1. ordered Cd₀.₂₅Zn₀.₇₅O (Amm2): DFT (PBEsol) G_VRH 26.66 GPa, Hill Young's modulus EH 74.41 GPa, νH 0.396, longitudinal wave speed cL in a polycrystal 5.182 km/s, speed of sound (shear waves, polycrystal) 2.154 km/s